## TaMo2 (I4/mmm)
PET-OMAD-S (machine-learned potential) results
remark: without LO-TO splitting
highest Γ-point phonon frequency: 266 cm⁻¹